First-principles data

the (110) surface of rock salt (Fm-3m) AlN, with water at a chemical potential of -1.0 eV from a free molecule's energy at 0 K, lowest termination found / r2SCAN+rVV10 (remark: not checked against measurements) / θ_H2O: 10.9 H2O per nm²
gas-phase dissociative ionization e⁻ + GeCl2(NMe2) → GeCl2⁺ + NMe2 + 2 e⁻ / CCSD(T)//ωB97X-D3(BJ) (remark: not checked against measurements) / thermodynamic threshold (T = 0 K): 11.45 eV
on-surface decomposition Al(N(CH3)3)* → Al* + N(CH3)3* over Al/Ru-terminated RuAl(110) / r2SCAN+rVV10//rev-vdW-DF2 (remark: the same calculation in rev-vdW-DF2 missed its lab check; the slab's lower magnetic state isn't used) / activation energy (E_a) relative to the adsorbed reactant state: 0.89 eV
corundum (Al2O3), carbon atom occupying an oxygen lattice site next to a zinc atom occupying an aluminum lattice site, charge 0, spin 1/2, about C1 symmetry, nucleus: Al with 5 O at 1.85 to 1.99 Å and 1 C at 2.04 Å, 2.04 Å from the atom with the most spin / PBEsol on HSE06 geometries (remark: this charge is never the stable one) / ²⁷Al nuclear quadrupole coupling constant (NQCC): -5.44 MHz / spin-up minus spin-down electron count in the atom's Voronoi cell: 0.032 electrons
reaction Ru(cymene)* + O* → Ru(cyclo[C(CH(CH3)2)CHCHC(CH2)CHCH])* + OH* on Ru(0001), cymene: p-cymene / harmonic transition-state theory on RPBE//rev-vdW-DF2 (remark: an adsorbate's ring lies on the surface, and has nearly left its metal; no saddle, and the path may rise further) / 300 °C reverse rate constant per site at unit coverages, log10(k/s⁻¹): 11.2
tetragonal O3SrTi in No. 140, technetium atom occupying a titanium lattice site, charge +1, spin 1, about C1 symmetry, nucleus: Tc with 6 O at 1.89 to 2.01 Å, part of the defect and with the most spin / r2SCAN on HSE06 geometries (remark: some of the distortion may be the host's own) / spin-up minus spin-down electron count in the atom's Voronoi cell: 1.376 electrons
reaction Rh(Me-amd)(CO)2* + H* → Rh(CO)2* + HMe-amd* on Rh(111) precovered with 10.2 H per nm², 1.57 nm² cell, HMe-amd: N,N'-dimethylacetamidine, Me-amd: N,N'-dimethylacetamidinate / rev-vdW-DF2 (remark: this method missed its lab check on clean surfaces' barriers; a ligand is bound by another atom than usual; the barrier may be far too high, as the path may not begin at the reactant's lowest pose; DFT didn't follow the whole path) / transition-state energy relative to the separately adsorbed reactants: 1.05 eV
clean NiAl(110), ordered monolayer of the thiol C6H5F9S (R-SH → RS* + ½ H2, R = 1H,1H,2H,2H-perfluorohexyl), coverage 2.47 molecules nm⁻², 2 per surface cell / r2SCAN+rVV10 on rev-vdW-DF2 geometries (remark: not checked against measurements) / energy of reaction per attached molecule starting from the unfunctionalised substrate and the gas (negative if downhill): -1.69 eV / work function of the bare surface: 4.85 eV
NiSi2 in No. 225, fluorite lattice, pulled along [100], free to deform laterally and in shear / PBEsol (remark: not checked against measurements; in r2SCAN an instability sets in before the peak) / engineering strain corresponding to the ideal tensile strength: 62.5 %
α-BeO, palladium atom occupying a beryllium lattice site / r²SCAN (remark: this charge state isn't settled) / nearest-neighbour Pd–O distance, charge state -1: 2.05 Å / off-center displacement of Pd (charge state -1): 0.06 Å / nearest-neighbour Pd–O distance, charge state -2: 2.07 Å / off-center displacement of Pd (charge state -2): 0.16 Å / nearest-neighbour Pd–O distance, charge state -4: 2.17 Å / off-center displacement of Pd (charge state -4): 0.06 Å
rock salt AlN with Be on 4.17% of the cation sites and Zr on 4.17% of the cation sites, stress-free, one quasi-random Al44Be2Zr2N48 cell / LDA (remark: the same calculation in r2SCAN+rVV10 missed its lab check) / energy referenced to the wurtzite polymorph: 199.0 meV per formula unit
amorphous In-Ga-Zn oxide (In:Ga:Zn = 2:1:2), O atom (bonded to 1 In and 2 Ga; 3.09 Å from the defect) at an O vacancy holding one H (charge +1; as H on metal; the missing O was bonded to 2 Ga and 1 Zn; nearest metals Ga at 1.7 Å, Zn at 2.1 Å, Ga at 2.8 Å, Zn at 2.9 Å and In at 3.4 Å) / r²SCAN (remark: not checked against measurements; a learned potential made the glass; includes a lasting rearrangement of the glass; without the cell's charged background, about 0.2 eV higher per unit of positive charge; with the core hole its sign may differ) / initial-state oxygen 1s core-electron binding energy minus its mean value in the film without defects: 0.09 eV / initial-state ΔBE(O 1s) vs. the same atom without the defect: -0.15 eV
β2(2×4) GaAs (001) slab with an otherwise bare surface, reaction C2H5* + H* → C2H6(g) (recombinative desorption) at a threefold atom at the trench's edge and the dimer atom that it bears (Ga-C2H5 and As-H), 2.55 nm² simulation cell / transition-state theory on r2SCAN+rVV10 (remark: this method missed its lab check on barriers; a higher saddle may lie on the way; the surface rearranged as it relaxed) / log10 of the rate coefficient for crossing the barrier, in s⁻¹, at 400 °C: 0.9 / log10 of the rate coefficient for crossing the barrier, in s⁻¹, at 550 °C: 3.2 / log10 of the rate coefficient for crossing the barrier, in s⁻¹, at 700 °C: 4.7
GaF3(01-12) plus one GaF3 unit, reaction Ga* + 3 F* + 2 Si(CH3)3(OCH3)(g) → GaF(OCH3)2(g) + 2 SiF(CH3)3(g) at the added Ga atom (originally bonded to 6 F), in-plane supercell area: 2.01 nm2 / HSE06-D3(BJ)//r2SCAN+rVV10 (remark: r2SCAN+rVV10 missed its lab check on which materials etch) / overall energy of reaction per atom etched: 1.93 eV
W(110) (clean surface), C atom (in C5H5Co; bonded to H, 2 C and Co; one of 5 alike) of the adsorbed product of the step Co(C5H5)(CO)* → Co(C5H5)* + CO* (earlier: CoCp(CO)2 dissociates at its bond to CO), coverage = 0.88/nm2 / r2SCAN+rVV10 (remark: the product may have lower forms) / carbon–hydrogen bond length: 1.08 Å / smallest bond length d(C–C): 1.42 Å / maximum bond distance r_max(C–C): 1.43 Å / carbon–cobalt bond length: 2.10 Å / height above the topmost non-hydrogen atom of the adsorbate-free surface: 3.5 Å
an O vacancy with added H near the interface of HfO2 on Si(001), 6.5 Å into the amorphous HfO2 from interface 1, the upper (001) face of Si against HfO2 / r²SCAN (remark: one site in one model; one charge is only metastable; the passivant doesn't stay bonded at the defect; an unsure charge correction; its depth differs with its charge; the same calculation in HSE06 missed its lab check) / ε(+3/+1) − E_VBM, Si: -0.38 eV
the reaction Ir(Me-amd)(CO)2* → Ir(CO)2* + Me-amd* on Ir(111) precovered with 5.6 CO per nm², 1.61 nm² cell, Me-amd: N,N'-dimethylacetamidinate / harmonic transition-state theory on RPBE//rev-vdW-DF2 (remark: a lower path may have been missed; DFT didn't follow the whole path; may be too fast, as any rise to the separated fragments isn't counted; the reactant is unbound in this method, so this means little) / log10(k_1/s⁻¹), forward step, T = 200 °C: -0.1 / log10(k_1/s⁻¹), forward step, T = 300 °C: 2.0 / log10(k_1/s⁻¹), forward step, T = 400 °C: 3.5
amorphous Ga-Zn oxide (Ga:Zn = 1:2), O atom (bonded to 1 Ga and 3 Zn; 3.98 Å from the defect) at interstitial H (charge -1; as a hydroxyl; nearest metals Ga at 2.3 Å, Ga at 2.5 Å, Ga at 2.5 Å, Zn at 3.0 Å and Zn at 3.5 Å) / r²SCAN (remark: such values missed their lab check; a learned potential made the glass; metals trap two of the electrons, and in HSE06 such forms are almost never as stable as charge +1) / nuclear quadrupole coupling constant C_Q of ¹⁷O: 3.13 MHz / η (EFG): 0.38
Zn_i in amorphous GeO2, defect charge 0, energetically preferred site of each cell, arithmetic mean over cells / PBEsol on r2SCAN geometries (remark: not checked against measurements; a learned potential made the glass) / solution energy referenced to bulk Zn: -0.31 eV / solution energy relative to a free Zn atom: -1.89 eV
GaInO4Zn, O primary knock-on atom (PKA), layered, Ga/Zn-ordered structure, axes b < a < c, bonded to 2 Ga and 2 Zn, 182-atom cell at 0 K, kicked about 3° off the line of one of its bonds, towards that neighbour, 3° from pointing at a bonded neighbour, 82° from the c axis, on a line that passes 0.1 Å from the Ga atom 1.9 Å ahead / r2SCAN molecular dynamics (remark: may be off, as a trajectory didn't conserve energy well) / maximum displacement of the primary knock-on atom after a recoil of 32.6 eV: 3.17 Å / maximum displacement of the primary knock-on atom after a recoil of 35.7 eV: 5.05 Å
CHf in No. 225, Ga solute, Δμ_i ≤ 0 and vacancy E_f ≥ 0 as the only bounds on the rich limits, no limits from other compounds / r²SCAN (remark: this method missed its lab check) / equilibrium E_a for C-vacancy-assisted diffusion from the ground-state site, Hf-rich: 3.27 eV / C-rich equilibrium activation enthalpy of diffusion via V_C, with its most stable site as the zero of energy: 5.09 eV
isolated Bi atom adsorbed at the B-type ledge of Ag(111) (triangular microfacet geometry) / RPBE (remark: the same calculation in r2SCAN+rVV10 missed its lab check on barriers) / upper-terrace diffusion barrier (hopping): 0.027 eV / hop barrier for an adatom attached at the step's foot, moving along the step: 0.327 eV / step-down diffusion barrier via the hopping mechanism, relative to the upper-edge site: 0.597 eV / ESB for a descending hop (descent transition state relative to terrace transition state): 0.520 eV / push-out barrier for step descent, from the upper edge: 0.008 eV / additional step-edge barrier for exchange descent, taken as descent saddle energy minus terrace saddle energy: -0.070 eV
Cu substituting for Mo at the coincidence interface of tetragonal MoSi2(110) with N-terminated wurtzite AlN(000-1), solute coverage 1 atom per 0.71 nm², 4:9 coincidence cell, 0.1° rotation, AlN strained -2.8% and -3.1% / r²SCAN (remark: not checked against measurements; an idealized interface, with no sites tried inside the AlN; may depend strongly on the coverage; the conductor would break within itself first; the fracture surfaces are metastable) / fracture-surface segregation energy of a substitutional solute relative to bulk MoSi2, solute on the MoSi2 side (negative if bound): -4.33 eV
H interstitial in amorphous In-Si-O (In:Si = 5:1), simulation cell of 155 atoms, sample ID 1 / r2SCAN + transition-state theory (remark: a learned potential made the glass; the activation energy is too high, to judge by measurements on In-Ga-Zn oxides) / diffusion activation energy of the defect (charge state +1, 100–400 °C): 1.18 eV / lg(D_0 / cm² s⁻¹), charge state +1, Arrhenius fit over 100–400 °C: -1.9
GaSb in No. 216, Ga-site B in the core of the 30° Ga-core Shockley partial, Burgers vector 1/6⟨112⟩, line along ⟨110⟩, glide plane (111), core structure: glide set, with its core atoms paired along the line, one defect per 17.3 Å of line / HSE06 on r2SCAN geometries (remark: not checked against measurements; an electronic state is unsure) / thermodynamically stable defect charge state at the core, midgap Fermi level: 0.00 e / equilibrium charge state q in the bulk for E_F = E_VBM + E_g/2: 0.00 e
Si2Zr in No. 63, mode I cleavage on (010), C49 structure, axes c < a < b, a cut that shares one atomic plane's atoms between the two sides, with Si outermost on both sides / r2SCAN+rVV10 on r2SCAN geometries (remark: not checked against measurements) / relaxed cleavage energy (sum over both faces, 1×1 cell): 3.99 J/m^2
the gas-phase oxidative addition Ru(CH2CHCH2)2 + H2O → RuH(CH2CHCH2)2(OH) / PBE0-D3(BJ)//ωB97X-D3(BJ) (remark: the same calculation in ωB97M-V missed its lab check on transition metals' reaction enthalpies) / reaction enthalpy ΔH_r (298 K): -33.3 kJ/mol
amorphous Ga-Zn oxide (Ga:Zn = 2:1), Ga atom (bonded to 5 O; 3.92 Å from the defect) at interstitial H (charge -1; as a hydroxyl; nearest metals Ga at 2.5 Å, Ga at 2.5 Å, Ga at 2.6 Å, Ga at 3.0 Å and Ga at 3.1 Å) / r²SCAN (remark: not checked against measurements; a learned potential made the glass; metals trap two of the electrons; includes a lasting rearrangement of the glass; without the cell's charged background, about 0.2 eV higher per unit of positive charge; with the core hole its sign may differ) / initial-state gallium 1s core-electron binding energy minus its mean value in the film without defects: -0.01 eV / initial-state ΔBE(Ga 1s) vs. the same atom without the defect: 0.35 eV
reaction CuCl* → Cu* + Cl* on Al-terminated θ-CuAl2(001) precovered with 19.2 H per nm², periodic surface cell of 1.46 square nanometres / rev-vdW-DF2 (remark: this method puts whole depositions too far uphill; the surface itself rearranges) / ΔE_r (each adsorbed species calculated separately): -0.02 eV
the second transition state in the aqueous cleavage of the Si-O bond of SiH(CH3)2-OSiH3 (a cluster model of a silylated oxide or low-k film) by HF, 3 further explicit waters, etchant at 1 mol/L, associative path; at this point: Si-O breaks and 2 H transfers / ωB97M-V/SMD//B3LYP-D4 / Wiberg bond index of the Si–O bond to the leaving group: 0.31 / IAO atomic charge at the Si centre: 1.41 e / IAO charge on the leaving O: -0.99 e
reaction Al(N(CH3)2)* → Al* + N(CH3)2* on Al/Rh-terminated RhAl(110) precovered with 4.0 Cl per nm², periodic surface cell of 1.01 square nanometres / RPBE//rev-vdW-DF2 (remark: the layer rearranges into a higher form than its reference, and a lower one may exist; an adsorbed state may be short-lived; the barrier may be too high, as the path starts above the reactants' lowest state) / reverse activation barrier from the separately adsorbed products: 0.40 eV
amorphous 1:4:1 indium-gallium-zinc oxide, Ga atom (bonded to 5 O; to 4 O without the defect; 2.53 Å from the defect) at interstitial H (charge -1; as a hydroxyl; nearest metals Zn at 2.4 Å, Ga at 2.5 Å, Zn at 2.6 Å, Ga at 2.6 Å and In at 3.1 Å) / r²SCAN (remark: not checked against measurements; a learned potential made the glass; metals trap two of the electrons, and in HSE06 such forms are almost never as stable as charge +1; includes a lasting rearrangement of the glass; without the cell's charged background, about 0.2 eV higher per unit of positive charge; with the core hole its sign may differ) / initial-state gallium 1s core-electron binding energy minus its mean value in the film without defects: -0.03 eV / initial-state ΔBE(Ga 1s) vs. the same atom without the defect: -0.19 eV